Simulation summary

Mg2Zn2SnGe3O12 (R3) by MACE-MPA-0 (machine-learned potential) => shear modulus (VRH average) 67.69 GPa, isotropic Young's modulus in the Voigt–Reuss–Hill (VRH) scheme 177.3 GPa, elastic stiffness c11 302.4 GPa, elastic stiffness c12 131.6 GPa, elastic stiffness c13 77.91 GPa, elastic stiffness c33 238.5 GPa
orthorhombic perovskite magnesium metagermanate by SevenNet-0 (machine-learned potential) => shear modulus (VRH average) 100.5 GPa, isotropic Young's modulus in the Voigt–Reuss–Hill (VRH) scheme 255.4 GPa, VRH Poisson's ratio 0.271, polycrystalline longitudinal sound velocity 7.973 km s⁻¹, polycrystalline shear wave velocity 4.470 km s⁻¹, ΘD (elastic) 697.7 K; vs experiment: MgGeO3 (ilmenite structure, R-3): longitudinal speed of sound = 7.97 km/s (polycrystal), transverse speed of sound = 4.21 km/s (polycrystal)
Al3GaAs4 (P-43m) by DFT (PBE) => shear modulus (VRH average) 40.02 GPa, isotropic Young's modulus in the Voigt–Reuss–Hill (VRH) scheme 99.83 GPa, mixing energy relative to AlAs and GaAs in the F-43m structure 2.526 meV/atom, VRH Poisson's ratio 0.247, theoretical Vickers hardness (Hv, empirical model) 6.042 GPa, polycrystalline longitudinal sound velocity 5.486 km s⁻¹
In4AlSbAs4 (P1) by PET-OMat-S (machine-learned potential) => shear modulus (VRH average) 26.21 GPa, isotropic Young's modulus in the Voigt–Reuss–Hill (VRH) scheme 66.60 GPa, largest normal-mode wavenumber at the simulation cell's Brillouin-zone center 317.2 1/cm, mixing energy relative to In4AlSb5 and In4AlAs5 in the I-4 structure 7.725 meV/atom
ScTaRuFe (P4mm) by SevenNet-l3i5 (machine-learned potential) => shear modulus (VRH average) 44.95 GPa, isotropic Young's modulus in the Voigt–Reuss–Hill (VRH) scheme 121.5 GPa, elastic stiffness c11 263.3 GPa, elastic stiffness c12 124.2 GPa, elastic stiffness c13 102.9 GPa, elastic stiffness c33 135.3 GPa
RuNi2Si6 (P-3m1) by PET-OMat-S (machine-learned potential) => shear modulus (VRH average) 31.46 GPa, isotropic Young's modulus in the Voigt–Reuss–Hill (VRH) scheme 88.30 GPa, elastic stiffness c11 187.5 GPa, elastic stiffness c12 130.3 GPa, elastic stiffness c13 126.3 GPa, elastic stiffness c33 232.8 GPa
In2Ga3As5 (C2) by PET-MAD-S 1.6 (machine-learned potential) => shear modulus (VRH average) 34.07 GPa, isotropic Young's modulus in the Voigt–Reuss–Hill (VRH) scheme 85.68 GPa, VRH Poisson's ratio 0.258, theoretical Vickers hardness (Hv, empirical model) 5.144 GPa, polycrystalline longitudinal sound velocity 4.390 km s⁻¹, polycrystalline shear wave velocity 2.509 km s⁻¹
ScInGaAl2N5 (Cm) by PET-OMat-S (machine-learned potential) => shear modulus (VRH average) 76.98 GPa, isotropic Young's modulus in the Voigt–Reuss–Hill (VRH) scheme 197.9 GPa, largest normal-mode wavenumber at the simulation cell's Brillouin-zone center 713.0 1/cm, mixing energy relative to In2GaAl2N5 and Sc2GaAl2N5 in the Imm2 structure -1.765 meV/atom, VRH Poisson's ratio 0.286, polycrystalline longitudinal sound velocity 7.422 km s⁻¹
HfZr2Ti2N5 (C2/m) by MACE-MPA-0 (machine-learned potential) => shear modulus (VRH average) 128.3 GPa, isotropic Young's modulus in the Voigt–Reuss–Hill (VRH) scheme 329.9 GPa
CoAgCu3 (Imm2) by SevenNet-l3i5 (machine-learned potential) => shear modulus (VRH average) 36.08 GPa, isotropic Young's modulus in the Voigt–Reuss–Hill (VRH) scheme 98.93 GPa, VRH Poisson's ratio 0.371, polycrystalline longitudinal sound velocity 4.402 km s⁻¹, polycrystalline shear wave velocity 1.993 km s⁻¹, ΘD (elastic) 284.0 K
In3GaS4 (Pm) by PET-OMat-S+D3(BJ) (machine-learned potential) => shear modulus (VRH average) 18.02 GPa, isotropic Young's modulus in the Voigt–Reuss–Hill (VRH) scheme 45.60 GPa, largest normal-mode wavenumber at the simulation cell's Brillouin-zone center 322.2 1/cm
ZnSnO3 (zinc metastannate) (C2/m) by SevenNet-l3i5 (machine-learned potential) => shear modulus (VRH average) 30.65 GPa, isotropic Young's modulus in the Voigt–Reuss–Hill (VRH) scheme 80.57 GPa, VRH Poisson's ratio 0.314, polycrystalline longitudinal sound velocity 4.579 km s⁻¹, polycrystalline shear wave velocity 2.384 km s⁻¹, ΘD (elastic) 327.3 K
MoO3 (P4/nmm) by DFT (PBE) (remark: doubtful) => shear modulus (VRH average) 58.90 GPa, isotropic Young's modulus in the Voigt–Reuss–Hill (VRH) scheme 141.3 GPa, elastic stiffness c11 262.0 GPa, elastic stiffness c12 132.1 GPa, elastic stiffness c13 46.51 GPa, elastic stiffness c33 43.80 GPa
SnSi5C6 (P3m1) by GFN1-xTB (tight binding) => shear modulus (VRH average) 123.8 GPa, isotropic Young's modulus in the Voigt–Reuss–Hill (VRH) scheme 308.1 GPa, elastic stiffness c11 396.1 GPa, elastic stiffness c12 127.3 GPa
Th3Co3Sn2Pb (Amm2) by PET-OMat-S (machine-learned potential) => shear modulus (VRH average) 45.36 GPa, isotropic Young's modulus in the Voigt–Reuss–Hill (VRH) scheme 118.9 GPa, largest normal-mode wavenumber at the simulation cell's Brillouin-zone center 205.2 1/cm, mixing energy relative to ThCoSn and ThCoPb in the P-62m structure -3.104 meV/atom, VRH Poisson's ratio 0.310, polycrystalline longitudinal sound velocity 3.830 km s⁻¹
AlB2P2As (P3m1) by SevenNet-l3i5 (machine-learned potential) (remark: doubtful: it relaxed to a cell whose proportions differ from the given one's by over 8%) => shear modulus (VRH average) 45.00 GPa, isotropic Young's modulus in the Voigt–Reuss–Hill (VRH) scheme 121.5 GPa, elastic stiffness c11 199.2 GPa, elastic stiffness c12 84.01 GPa, elastic stiffness c13 105.4 GPa, elastic stiffness c33 242.4 GPa